DFT results

crystal & case & theory & V-O distance (bond to the leaving group) [Å] & V-F distance (new bond) [Å] & angle between the new bond and the bond to the leaving group [degrees] \\
\hline
first intermediate on the reaction profile for V-O bond breaking in water with HF as the etchant (V$_2$O$_5$ represented by the VO(OH)$_2$-OVO(OH)$_2$ cluster) & 3 further explicit waters, etchant at 1 mol/L, a path on which the metal first binds the new group; at this point: with the bond whole and a new group other than water on the metal & B3LYP-D4/C-PCM & 1.818 & 1.791 & 110 \\